[PBEsol+DMFT] A15 trichromium silicide, Mn_Si center, 1 in 8: maximum long-time d-shell magnetic moment in the paramagnetic phase = 1.514 μ_B, largest instantaneous d-shell magnetic moment = 2.452 μ_B
[PBEsol+DMFT] AgCuO2 (P63/mmc): maximum long-time d-shell magnetic moment in the paramagnetic phase = 0.593 μ_B, largest instantaneous d-shell magnetic moment = 1.009 μ_B
[PBEsol+DMFT] CrNi3S4 (P-43m, No. 215), V_S[0] center, 32-atom cell: maximum long-time d-shell magnetic moment in the paramagnetic phase = 1.989 μ_B, largest instantaneous d-shell magnetic moment = 2.703 μ_B
[PBEsol+DMFT] YFeIrSi2(100) slab (I-4m2, No. 119), 8.0 Å film: maximum long-time d-shell magnetic moment in the paramagnetic phase = 2.087 μ_B, largest instantaneous d-shell magnetic moment = 2.418 μ_B
[PBEsol+DMFT] MnNi5Se8 (I-4m2), Cr substituting for Ni (6-fold site), 1 in 10: maximum long-time d-shell magnetic moment in the paramagnetic phase = 3.433 μ_B, largest instantaneous d-shell magnetic moment = 3.650 μ_B
[PBEsol+DMFT] ScVFe4 (F-43m, No. 216), v_Fe[0] center, 24-atom cell: maximum long-time d-shell magnetic moment in the paramagnetic phase = 1.117 μ_B, largest instantaneous d-shell magnetic moment = 2.275 μ_B
[PBEsol+DMFT] CrPd4 (I4/m), (110) surface, 12.9 Å film (remark: not the ground state): maximum long-time d-shell magnetic moment in the paramagnetic phase = 4.280 μ_B, largest instantaneous d-shell magnetic moment = 4.378 μ_B
[PBEsol+DMFT] AlB2-type vanadium diboride, Te_B center, 6.25% Te: maximum long-time d-shell magnetic moment in the paramagnetic phase = 0.238 μ_B, largest instantaneous d-shell magnetic moment = 1.830 μ_B
[PBEsol+DMFT] Mn3Al10 (P63/mmc), Si substituting for Al (13-fold site), 1 in 20: maximum long-time d-shell magnetic moment in the paramagnetic phase = 1.005 μ_B, largest instantaneous d-shell magnetic moment = 2.146 μ_B
[PBEsol+DMFT] V3FeGaSe8 (R3m, No. 160), v_Se[0] center (next to 1 Fe, 1 Ga and 2 V), 26-atom cell: maximum long-time d-shell magnetic moment in the paramagnetic phase = 2.329 μ_B, largest instantaneous d-shell magnetic moment = 2.658 μ_B
[PBEsol+DMFT] BeCu2SiTe4 (I-42m), Mn substituting for Cu, 1 in 8: maximum long-time d-shell magnetic moment in the paramagnetic phase = 4.759 μ_B, largest instantaneous d-shell magnetic moment = 4.786 μ_B
[PBEsol+DMFT] Y2Co2In (C2/c): maximum long-time d-shell magnetic moment in the paramagnetic phase = 0.296 μ_B, largest instantaneous d-shell magnetic moment = 1.475 μ_B, quasiparticle mass enhancement factor m*/mb = 1.404
[PBEsol+DMFT] YNi2In (R-3m, No. 166): maximum long-time d-shell magnetic moment in the paramagnetic phase = 0.066 μ_B, largest instantaneous d-shell magnetic moment = 0.976 μ_B, quasiparticle mass enhancement factor m*/mb = 1.236
[PBEsol+DMFT] TaVCrC2(11-20) slab (R3m, No. 160), 5.9 Å film: maximum long-time d-shell magnetic moment in the paramagnetic phase = 1.295 μ_B, largest instantaneous d-shell magnetic moment = 2.294 μ_B, quasiparticle mass enhancement factor m*/mb = 1.775
[PBEsol+DMFT] MnGaGe (P4/nmm), Hf substituting for Mn, 1 in 8: maximum long-time d-shell magnetic moment in the paramagnetic phase = 2.582 μ_B, largest instantaneous d-shell magnetic moment = 3.005 μ_B
[PBEsol+DMFT] CaTi2WO8(010) slab (C2/m, No. 12), 9.6 Å film: maximum long-time d-shell magnetic moment in the paramagnetic phase = 0.000 μ_B, largest instantaneous d-shell magnetic moment = 1.181 μ_B
[PBEsol+DMFT] Ag2AuVS4 (I-42m, No. 121): maximum long-time d-shell magnetic moment in the paramagnetic phase = 0.111 μ_B, largest instantaneous d-shell magnetic moment = 1.766 μ_B
[PBEsol+DMFT] LaCoSb2(101) slab (P4/nmm, No. 129), 8.0 Å film: maximum long-time d-shell magnetic moment in the paramagnetic phase = 0.596 μ_B, largest instantaneous d-shell magnetic moment = 1.490 μ_B, quasiparticle mass enhancement factor m*/mb = 1.726
[PBEsol+DMFT] Co4PtNi(110) slab (Pmm2, No. 25), 4.1 Å film: maximum long-time d-shell magnetic moment in the paramagnetic phase = 1.245 μ_B, largest instantaneous d-shell magnetic moment = 1.779 μ_B, quasiparticle mass enhancement factor m*/mb = 2.781
[PBEsol+DMFT] Co4FeNi3 (P-6m2, No. 187): maximum long-time d-shell magnetic moment in the paramagnetic phase = 2.044 μ_B, largest instantaneous d-shell magnetic moment = 2.490 μ_B
[PBEsol+DMFT] Ba2MnNiAs2N (P1, No. 1): maximum long-time d-shell magnetic moment in the paramagnetic phase = 2.774 μ_B, largest instantaneous d-shell magnetic moment = 3.167 μ_B
[PBEsol+DMFT] HfZrTa2Se8 (Cm, No. 8), Nb_Ta center (site 2 of 2), 1 in 4: maximum long-time d-shell magnetic moment in the paramagnetic phase = 0.307 μ_B, largest instantaneous d-shell magnetic moment = 1.729 μ_B
[PBEsol+DMFT] Ti5Zn4Al(110) slab (P4/mmm, No. 123), 4.0 Å film: maximum long-time d-shell magnetic moment in the paramagnetic phase = 0.868 μ_B, largest instantaneous d-shell magnetic moment = 1.897 μ_B, quasiparticle mass enhancement factor m*/mb = 1.949
[PBEsol+DMFT] Sr2FeAlO6 (P4/mmm), Ge substituting for Al, 1 in 4: maximum long-time d-shell magnetic moment in the paramagnetic phase = 3.135 μ_B, largest instantaneous d-shell magnetic moment = 3.370 μ_B